Q: What does HSE06 (partly with r²SCAN force constants) + T-matrix and Boltzmann transport give for Na on Mg's site in MgO in Fm-3m (charge -1, no free-carrier scattering, 1e20 defects/cm³) (remark: the same calculation in r2SCAN missed its lab check on dopants that give free carriers; the defect's scattering is probably a little low)?
A: The average phonon-defect scattering rate at 2 THz is 0.046 ns⁻¹, the average phonon-defect scattering rate at 3 THz is 0.26 ns⁻¹, the average phonon-defect scattering rate at 4 THz is 0.86 ns⁻¹, the average phonon-defect scattering rate at 6 THz is 5.0 ns⁻¹, the average phonon-defect scattering rate at 8 THz is 38 ns⁻¹ and the average phonon-defect scattering rate at 12 THz is 81 ns⁻¹.

Q: What does r²SCAN+rVV10 give for a shorted capacitor of tetragonal (P4mm) BaTiO3 (001) between Pt(001) electrodes (13 cation planes thick, ending in TiO2, fcc Pt strained to fit the film, abrupt single-domain model) (remark: not checked against measurements; carriers spilled into the film in r2SCAN+rVV10, so barriers and fields reflect a pinned band edge, not the interface)?
A: The polarisation along the film normal at mid-thickness as a proportion of its bulk value is 62 %.

Q: What does DD-RSH-CAM give for Mn replacing Si in tetragonal GeSi₃ in P4̄m2 (ordered alloy, Wyckoff position 2g with 2 Si and 2 Ge neighbors at an average distance of 2.38 Å) (remark: unreliable, as a larger cell changes the relaxation energy greatly; this method missed its lab check on levels)?
A: The reorganisation energy λ for electron capture by a centre of charge 0 is 0.10 eV and the mean phonon energy Eph for capture of an electron by the 0 charge state is 29 meV.

Q: What does RPBE on r²SCAN geometries give for Pd migration by the vacancy mechanism in TiN in Fm-3m (on N's site, paired with a vacancy of N) (remark: the same calculation in r2SCAN missed its lab check)?
A: The extrinsic diffusion activation energy (fixed vacancy concentration) is 3.13 eV.

Q: What does HISS give for Al on Ga's site with added F near the interface of amorphous Al2O3 on amorphous InGaZnO4 (0.4 Å into the amorphous InGaZnO4 from interface 1) (remark: one site in one model; a metastable level in HSE06; includes a wider rearrangement of the stack; the same calculation in HSE06 missed its lab check)?
A: The thermodynamic charge-state transition energy (0/-1) measured from the valence band top of amorphous InGaZnO₄ is 1.13 eV.

Task: estimate the B2GP-PLYP-D3(BJ)//ωB97X-D3(BJ) result for gaseous Ru(dmbd)(CO)3 (name: tricarbonyl(2,3-dimethylbutadiene)ruthenium) (remark: not checked against measurements).
Answer: vertical ionisation energy (VIE) 8.33 eV, adiabatic ionization energy 7.66 eV, adiabatic EA with rearrangement of the anion 0.37 eV and VDE of the anion after isomerisation 2.20 eV

Q: What does rev-vdW-DF2 give for subsurface interstitial H under the Si-terminated Mo3Si(110) surface (1.5 H atoms/nm², most stable site up to 2.15 Å deep)?
A: The perpendicular height of hydrogen measured from the outermost atoms of the clean surface is -1.28 angstrom, the distance between H and the closest Mo atom is 1.82 angstrom and the Bader net atomic charge Q(H) is -0.41 e.

Q: What does scalar-relativistic Hartree-Fock give for a pair of neutral B and S atoms in vacuum (lowest-energy state found, with respect to the isolated atoms) (remark: not checked against measurements)?
A: The potential energy of interaction with the atoms 0.07 Å apart is 10368.6 eV, the potential energy of interaction with the atoms 0.1 Å apart is 6159.2 eV, the potential energy of interaction with the atoms 0.125 Å apart is 4336.2 eV, the potential energy of interaction with the atoms 0.15 Å apart is 3214.6 eV, the potential energy of interaction with the atoms 0.2 Å apart is 1963.6 eV and the potential energy of interaction with the atoms 0.25 Å apart is 1297.3 eV.

Q: What does LAK on r²SCAN geometries give for a Ga atom (bonded to 5 O at 1.85 to 2.11 Å) in a-In-Ga-O (cation ratio In:Ga = 1:1) (pristine, quenched model 2) (remark: such values missed their lab check; a learned potential made the glass)?
A: The gallium-71 quadrupolar coupling C_Q is 15.5 MHz.

Task: estimate the RPBE//rev-vdW-DF2 result for the reaction Rh(CH₂CHCH₂)* + H* → Rh* + CH₃CHCH₂* on Rh(111) (remark: this method puts whole depositions too far uphill).
Answer: ΔE_rxn (species adsorbed separately) 0.74 eV

Q: What does r2SCAN give for hydrogen interstitial close to the amorphous HfO₂/amorphous InGaZnO₄ interface (site in a-InGaZnO₄ at 1.0 Å from interface no. 2, bound to 1 O in the +1 state and to 1 Hf plus 1 In in the -1 state) (remark: one site in one model; shallow levels aren't counted)?
A: The most stable charge state over the full EF range of the a-InGaZnO₄ bandgap is 1 e.

Task: estimate the RPBE//r²SCAN+rVV10 result for the reaction O-GaEt2* + H2O → O-GaEt(OH)* + C2H6 (co-reactant's ligand exchange; following O-H* + GaEt3 → O-GaEt2* + C2H6; the grafted Ga is bonded to one O and one OH of the surface) on α-cristobalite SiO2(101) with 4.9 single silanols per nm² (1.63 nm² cell) (remark: not checked against measurements).
Answer: adsorption energy prior to reaction, negative for binding -0.58 eV, overall reaction energy, from separated reactants to separated products -0.85 eV, reaction energy at the most stable site found, from separated reactants to separated products -1.32 eV, E(adsorbed products) − E(separated reactants), before desorption -0.83 eV and energy required to desorb the gaseous product -0.02 eV

Task: estimate the scalar-relativistic LDA result for an isolated pair of neutral B and Ga atoms (lowest electronic state found, relative to the separate atoms) (remark: not checked against measurements).
Answer: potential energy of interaction with the atoms 0.8 Å apart 65.60 eV, potential energy of interaction with the atoms 0.9 Å apart 41.64 eV, potential energy of interaction with the atoms 1 Å apart 26.81 eV, potential energy of interaction with the atoms 1.1 Å apart 17.12 eV, potential energy of interaction with the atoms 1.2 Å apart 10.25 eV and potential energy of interaction with the atoms 1.3 Å apart 5.527 eV

Q: What does r²SCAN+rVV10//rev-vdW-DF2 give for NH₂ adsorbed on Al/Co-terminated CoAl(110) (supercell area of 0.91 nm²) (remark: not checked against measurements; the surface itself rearranges; at best metastable in rev-vdW-DF2; the energy of spin polarization is rev-vdW-DF2's; the slab's lower magnetic state isn't used)?
A: The average formation energy per adsorbed species at 14.3 per square nanometre, relative to NH₃ and H₂ in the gas phase is -0.04 eV and the average formation energy per adsorbed species at 15.4 per square nanometre, relative to NH₃ and H₂ in the gas phase is 0.15 eV.

Q: What does ωB97M-V//ωB97X-D3(BJ) give for the post-reactive complex for MoCl₄ + Si₂H₆ → Mo(SiH₃)Cl₃ + SiH₃Cl (silylation, gas phase) (spin multiplicity 3) (remark: not checked against measurements)?
A: The enthalpy relative to the separated reactants at 298 K is -23.6 kJ mol⁻¹.

Q: What does optB86b-vdW on r²SCAN geometries give for Pt replacing Al in tetragonal TiAl₃ in I4/mmm (lowest-energy inequivalent site) (remark: not checked against measurements)?
A: The solution energy of Pt relative to bulk Pt and bulk Al is -0.79 eV.

Q: What does r2SCAN give for an O atom (bonded to 1 In and 3 Zn; 3.34 Å from the defect) at interstitial H (charge -1; as H on metal; nearest metals Zn at 1.7 Å, Zn at 1.8 Å, In at 2.2 Å, Zn at 3.3 Å and Zn at 3.3 Å) in a-In-Zn-O (cation ratio In:Zn = 1:1) (remark: such values missed their lab check; a learned potential made the glass; usually not the lowest form at this charge; includes a lasting rearrangement of the glass)?
A: The ¹⁷O quadrupolar coupling constant C_Q is -2.21 MHz and the electric field gradient asymmetry parameter is 0.74.

Task: estimate the scalar-relativistic CCSD(T) result for an isolated pair of neutral Cr and Rb atoms (lowest electronic state found, relative to the separate atoms) (remark: not checked against measurements).
Answer: potential energy of interaction with the atoms 0.8 Å apart 312.9 eV, potential energy of interaction with the atoms 0.9 Å apart 193.3 eV, potential energy of interaction with the atoms 1.1 Å apart 80.83 eV, potential energy of interaction with the atoms 1.2 Å apart 53.73 eV, potential energy of interaction with the atoms 1.3 Å apart 36.42 eV and potential energy of interaction with the atoms 1.4 Å apart 25.17 eV

Task: estimate the HSE06 (partly with r²SCAN force constants) + T-matrix and Boltzmann transport result for a Mg interstitial in 3C-SiC in F4̄3m ([defect] = 1×10²⁰ cm⁻³, q = +2, ignoring scattering from mobile carriers) (remark: the same calculation in r2SCAN missed its lab check on dopants that give free carriers; the defect's scattering is probably a little low; may not be converged in the phonon mesh).
Answer: κL reduction at room temperature 46 % and added lattice thermal resistivity Δ(1/κL) at room temperature 1.6 m K/kW

Task: estimate the B2GP-PLYP-D3(BJ)//ωB97X-D3(BJ) result for the gas-phase dissociative ionization e⁻ + AlMe2(PH3) → AlMe2⁺ + PH3 + 2 e⁻ (remark: not checked against measurements).
Answer: thermodynamic threshold (T = 0 K) 6.51 eV

Task: estimate the optB88-vdW//rev-vdW-DF2 result for NH₃ adsorbed on the Ni/Si-terminated NiSi(111) surface (remark: the same calculation in rev-vdW-DF2 missed its lab check on binding energies).
Answer: free energy of adsorption with harmonic vibrational contributions at 200 °C and 10 Pa 0.03 eV, free energy of adsorption with harmonic vibrational contributions at 300 °C and 10 Pa 0.25 eV and free energy of adsorption with harmonic vibrational contributions at 400 °C and 10 Pa 0.47 eV

Q: What does HSE06 give for a vacant O site in ferroelectric orthorhombic HfO₂ (charge state +1, total spin 1/2, O site with CN = 3 (avg. O–Hf 2.10 Å), point group ≈ C1) (remark: the electron may be partly the host's own)?
A: The combined contribution of all hafnium atoms to the net spin magnetisation is 0.62 electrons and the combined contribution of all oxygen atoms to the net spin magnetisation is 0.38 electrons.

Q: What does HSE06 on r²SCAN geometries give for a Zn atom (neighbours O at 1.92, 2.00, 2.01 and 2.02 Å; nearest metal Zn at 2.86 Å; 3.33 Å from the defect) at an O vacancy (charge +2; the missing O was bonded to 1 In, 1 Ga and 1 Zn; nearest metals Zn at 2.4 Å, Ga at 2.7 Å, In at 2.8 Å, Zn at 3.2 Å and Zn at 3.3 Å) in a-In–Ga–Zn–O with cation ratio In:Ga:Zn = 5:1:6 (remark: such values missed their lab check; a learned potential made the glass)?
A: The ⁶⁷Zn quadrupole coupling C_Q (eQV_zz/h) is 22.9 MHz and the electric field gradient asymmetry parameter is 0.30.

Q: What does HSE06-D3(BJ)//r²SCAN+rVV10 give for the reaction Hf(acac)2* + F* + Hacac(g) → Hf(acac)3* + HF(g) at a top Hf atom (originally bonded to 6 F) on (100) HfF₄ surface (1.52 nm² supercell) (remark: not checked against measurements; a state may be metastable)?
A: The reaction energy of ligand uptake is 0.72 eV.